With r²SCAN+rVV10, we obtain for the 193Ir Mössbauer spectrum of Ba8IrPt3 (space group R-3m) a quadrupole splitting (Ir) of -0.41 mm/s, a field gradient Vzz (Ir) of -2.63 ×10²¹ V/m² and a field gradient's asymmetry (Ir) of 0.00.
Calculations on the Mössbauer signal from 197Au nuclei in orthorhombic HfPdAu (space group Cmmm) with r²SCAN yield a quadrupole splitting (Au) of -1.04 mm/s, a field gradient Vzz (Au) of -9.43 ×10²¹ V/m² and a field gradient's asymmetry (Au) of 0.50.
With r²SCAN, we obtain for the Mössbauer signal from 193Ir nuclei in tetragonal CrFe₂Ir (space group I4̄m2) a quadrupole splitting (Ir) of 0.90 mm/s, a field gradient Vzz (Ir) of 5.81 ×10²¹ V/m² and a field gradient's asymmetry (Ir) of 0.00.
With r²SCAN, we obtain for the Mössbauer signal from 193Ir nuclei in orthorhombic Fe₃Co₂Ir (space group Cmmm) a quadrupole splitting (Ir) of 0.10 mm/s.
Calculations on the Mössbauer signal from 193Ir nuclei in cubic HfFeIrSn (space group F4̄3m) with r²SCAN yield a quadrupole splitting (Ir) of -0.13 mm/s, a field gradient Vzz (Ir) of -0.86 ×10²¹ V/m² and a field gradient's asymmetry (Ir) of 0.00.
Calculations on the 197Au Mössbauer spectrum of CaAu2S2 (space group I41/amd) with r²SCAN yield a quadrupole splitting (Au) of -5.00 mm/s, a field gradient Vzz (Au) of -46.1 ×10²¹ V/m² and a field gradient's asymmetry (Au) of 0.36.
With r²SCAN, we obtain for the Mössbauer signal from 193Ir nuclei in tetragonal NpIrAl₄Si₂ (space group P4/mmm) a quadrupole splitting (Ir) of 1.76 mm/s, a field gradient Vzz (Ir) of 11.3 ×10²¹ V/m² and a field gradient's asymmetry (Ir) of 0.23.
With r²SCAN, we obtain for the 197Au Mössbauer spectrum of Cu4Au2Ga (space group Cmmm) a quadrupole splitting (Au) of 1.97 mm/s, a field gradient Vzz (Au) of 17.7 ×10²¹ V/m² and a field gradient's asymmetry (Au) of 0.55.
With r²SCAN, we obtain for the 193Ir Mössbauer spectrum of CoIr (space group Pmmn) a quadrupole splitting (Ir) of 1.01 mm/s, a field gradient Vzz (Ir) of 5.74 ×10²¹ V/m² and a field gradient's asymmetry (Ir) of 0.96.
With r²SCAN, we obtain for the 193Ir Mössbauer spectrum of KTlIrF6 (space group P-31c) a quadrupole splitting (Ir) of -6.98 mm/s, a field gradient Vzz (Ir) of -45.2 ×10²¹ V/m² and a field gradient's asymmetry (Ir) of 0.07.
With r²SCAN, we obtain for the Mössbauer signal from 193Ir nuclei in orthorhombic Pr₃IrO₇ (space group Cmcm) a quadrupole splitting (Ir) of -5.40 mm/s, a field gradient Vzz (Ir) of -31.0 ×10²¹ V/m² and a field gradient's asymmetry (Ir) of 0.91.
Calculations on the 193Ir Mössbauer spectrum of DyIr2B2 (space group Fddd) with r²SCAN yield a quadrupole splitting (Ir) of 3.85 mm/s, a field gradient Vzz (Ir) of 25.0 ×10²¹ V/m² and a field gradient's asymmetry (Ir) of 0.04.
With r²SCAN, we obtain for the Mössbauer signal from 193Ir nuclei in orthorhombic IrZnIn (space group Pmmm) a quadrupole splitting (Ir) of -2.33 mm/s, a field gradient Vzz (Ir) of -15.1 ×10²¹ V/m² and a field gradient's asymmetry (Ir) of 0.03.
Calculations on the 197Au Mössbauer spectrum of KAuIn3 (space group I4mm) with r²SCAN yield a quadrupole splitting (Au) of -0.60 mm/s, a field gradient Vzz (Au) of -5.69 ×10²¹ V/m² and a field gradient's asymmetry (Au) of 0.00.
With r²SCAN, we obtain for the Mössbauer signal from 197Au nuclei in tetragonal SrAuF₄ (space group I4/mcm) a quadrupole splitting (Au) of -0.26 mm/s, a field gradient Vzz (Au) of -2.41 ×10²¹ V/m² and a field gradient's asymmetry (Au) of 0.48.
Calculations on the 197Au Mössbauer spectrum of AuSb2Xe2F12 (space group P-1) with r²SCAN+rVV10 yield a quadrupole splitting (Au) of -1.75 mm/s, a field gradient Vzz (Au) of -15.0 ×10²¹ V/m² and a field gradient's asymmetry (Au) of 0.80.
Calculations on the 197Au Mössbauer spectrum of CoAuGe2 (space group R-3m) with r²SCAN yield a quadrupole splitting (Au) of -2.95 mm/s, a field gradient Vzz (Au) of -27.8 ×10²¹ V/m² and a field gradient's asymmetry (Au) of 0.00.
Calculations on the Mössbauer signal from 193Ir nuclei in monoclinic Ba₄IrAg₂ (space group C2/m) with r²SCAN yield a quadrupole splitting (Ir) of -1.24 mm/s, a field gradient Vzz (Ir) of -7.57 ×10²¹ V/m² and a field gradient's asymmetry (Ir) of 0.61.
Calculations on the Mössbauer signal from 193Ir nuclei in tetragonal Y₂IrSi₂ (space group P4/mbm) with r²SCAN yield a quadrupole splitting (Ir) of 0.86 mm/s, a field gradient Vzz (Ir) of 5.55 ×10²¹ V/m² and a field gradient's asymmetry (Ir) of 0.00.
With r²SCAN, we obtain for the Mössbauer signal from 193Ir nuclei in trigonal AgCoIrO₆ (space group P3̄1c) a quadrupole splitting (Ir) of -0.51 mm/s, a field gradient Vzz (Ir) of -2.93 ×10²¹ V/m² and a field gradient's asymmetry (Ir) of 0.93.
Calculations on the 193Ir Mössbauer spectrum of Rb2IrBrCl5 (space group I4mm) with r²SCAN+rVV10 yield a quadrupole splitting (Ir) of 0.94 mm/s, a field gradient Vzz (Ir) of 6.13 ×10²¹ V/m² and a field gradient's asymmetry (Ir) of 0.00.
With r²SCAN+rVV10, we obtain for the 197Au Mössbauer spectrum of AuSe2Br (space group Cm) a quadrupole splitting (Au) of 2.05 mm/s, a field gradient Vzz (Au) of 18.8 ×10²¹ V/m² and a field gradient's asymmetry (Au) of 0.40.
Calculations on the Mössbauer signal from 197Au nuclei in hexagonal Sc₆AuSb₂ (space group P6̄2m) with r²SCAN yield a quadrupole splitting (Au) of 1.25 mm/s, a field gradient Vzz (Au) of 11.8 ×10²¹ V/m² and a field gradient's asymmetry (Au) of 0.00.
Calculations on the Mössbauer signal from 193Ir nuclei in rhombohedral Sr₂BiIrO₆ (space group R3̄) with r²SCAN yield a quadrupole splitting (Ir) of -4.79 mm/s, a field gradient Vzz (Ir) of -31.1 ×10²¹ V/m² and a field gradient's asymmetry (Ir) of 0.00.